Calculated properties

Calculations on HfWN₂ in P6̄m2 (+2% biaxial strain parallel to (101̄0)) with SevenNet-l3i5 (machine-learned potential) yield a total energy per atom referenced to zero strain of 14.20 meV per atom and a ⟨σ∥⟩ (tension positive) of 10.56 GPa. With LDA, we obtain for AlBAs₂ in R3m (-1.5% axial strain in the [0001] direction) a total energy per atom referenced to zero strain of 2.758 meV per atom and a σ_uniaxial (tensile > 0) of -3.299 GPa.